Simulation summary

formula, system, method, remark, result
"hydroxylated hexagonal La2O3(0001), with 10.0 OH per nm²", "band of the bend of OH bonded to Hf and two La (the highest in wavenumber of 4 such; one mode per cell) at the reacting site before the step O-HfCl3* + H2O → O-HfCl2(OH)* + HCl (earlier: HfCl4 binds at O-H and loses Cl as HCl), 1.2 nm² cell", DFT (PBEsol), "not checked against measurements; one of several forms of this termination; rough, from few k-points", "infrared intensity (per cell, summed over both in-plane directions) 280 km/mol"
bare rhodium (111) substrate, "band of the antisymmetric C-H stretch of CH3 bonded to C (the 3rd highest in wavenumber of 3 such; one mode per cell) at the reacting site after the step ZnEt2 → ZnEt* + Et*, 1.0 nm² cell", r²SCAN+rVV10, not checked against measurements; the product may have lower forms, "infrared intensity (per cell, field normal to the surface) 0.2 km/mol"
(0001) surface of β-Si3N4 bearing 6.0 NH2 and 6.0 NH per square nanometer, "band of the wag of NH2 bonded to Mo (mixed with the torsion of NH2 bonded to Mo; one mode per cell) at the reacting site after the step N-MoF5* + NH3 → N-MoF4(NH2)* + HF (earlier: MoF6 binds at N-H and loses F as HF; one surface proton had also moved), 1.5 nm² cell", DFT (PBEsol), not checked against measurements; the product may have lower forms, "infrared intensity (per cell, field normal to the surface) 0.2 km/mol"
clean 2×1-reconstructed Si(001) surface, "band of the Si-Cl stretch of Cl bonded to Si (one mode per cell) at the reacting site after the step SiH3Cl(g) → SiH2Cl* + H* (at neighbouring atoms of two dimers in one row (bare Si and bare Ge)), 2.4 nm² cell", DFT (PBEsol), not checked against measurements; the product may have lower forms, "infrared intensity (per cell, field normal to the surface) 14 km/mol"
a-SiO2 surface at a coverage of 4.1 OH/nm², "band of the N-C stretch of CH3 bonded to N (mixed with the C-C stretch of CH3 bonded to C; the lower in wavenumber of 2 such; one mode per cell) at the reacting site before the step (O)2Hf(NEtMe)2* + H2O → (O)2Hf(NEtMe)(OH)* + HNEtMe (earlier: Hf(NEtMe)4 binds at O-H and loses NEtMe as HNEtMe, then the grafted group loses NEtMe as HNEtMe to another O-H), 1.5 nm² cell", rev-vdW-DF2, "not checked against measurements; one small patch, and a learned potential made the glass", "infrared intensity (per cell, field normal to the surface) 6.6 km/mol"
bare molybdenum (110) substrate, "band of the Si-Cl stretch of Cl bonded to Mo and Si (mixed with the Mo-Si stretch of Si bonded to three Cl and Mo; one mode per cell) at the reacting site after the step SiCl4 → SiCl3* + Cl*, 1.1 nm² cell", r²SCAN+rVV10, not checked against measurements; the product may have lower forms, "infrared intensity (per cell, field normal to the surface) 1.2 km/mol"
bare ruthenium (0001) substrate, "band of the C-C stretch of CH bonded to two C, Pt and Ru (mixed with the bend of CH bonded to two C, Pt and Ru; the lower in wavenumber of 2 such; 2 modes per cell) at the reacting site after the step Pt(MeCp)Me3 → C9H15Pt* + H* (Pt(MeCp)Me3 dissociates at a C-H bond of the ring's methyl), 1.0 nm² cell", r²SCAN+rVV10, not checked against measurements; the product may have lower forms, "infrared intensity (per cell, field normal to the surface) 4.1 km/mol"
a-InGaZnO4 surface at a coverage of 6.9 OH/nm², "band of the Si-H stretch of SiH2 bonded to two O (the lower in wavenumber of 2 such; one mode per cell) at the reacting site after the step O-H* + O-SiH3* → (O)2SiH2* + H2 (earlier: SiH3(NiPr2) binds at O-H and loses NiPr2 as HNiPr2), 1.2 nm² cell", DFT (PBEsol), "not checked against measurements; one small patch, and a learned potential made the glass; the product may have lower forms", "infrared intensity (per cell, field normal to the surface) 11 km/mol"
H/Ge(111) at 1 ML coverage (one H atop each surface Ge), "band of the antisymmetric Si-C stretch of CH3 bonded to Si (mixed with the rock of CH3 bonded to Si; 2 modes per cell) at the reacting site after the step Ge-H* + SiMe3(NMe2) → Ge-SiMe3* + HNMe2, 1.2 nm² cell", r²SCAN+rVV10, not checked against measurements; the product may have lower forms, "infrared intensity (per cell, field normal to the surface) 0.0 km/mol"
bare monoclinic HfO2 (-111) slab, "band of the symmetric C-H stretch of CH3 bonded to Si (the higher in wavenumber of 2 such; 2 modes per cell) at the reacting site after the step SiMe3Cl → SiMe3* + Cl*, 1.3 nm² cell", r²SCAN+rVV10, not checked against measurements; the product may have lower forms, "infrared intensity (per cell, field normal to the surface) 1.9 km/mol"
hydroxylated α-Al2O3(0001) with a bridging OH density of 15.3 nm⁻², "band of the bend of OH bonded to two Al (the 2nd highest in wavenumber of 3 such; one mode per cell) at the reacting site after the step O-H* + (O)2HfCl2* → (O)3HfCl* + HCl (earlier: HfCl4 binds at O-H and loses Cl as HCl, then the grafted group loses Cl as HCl to another O-H), 1.4 nm² cell", r²SCAN+rVV10, not checked against measurements; the product may have lower forms, "infrared intensity (per cell, field normal to the surface) 5.1 km/mol"
hydroxylated bixbyite-phase Y2O3(111) with 3.1 × 10¹⁴ bridging OH per cm², "band of the antisymmetric C-H stretch of CH3 bonded to Si (6 modes per cell) at the reacting site after the step O-H* + SiMe3(NMe2) → O-SiMe3* + HNMe2, 1.9 nm² cell", r²SCAN+rVV10, not checked against measurements; the product may have lower forms, "infrared intensity (per cell, field normal to the surface) 30 km/mol"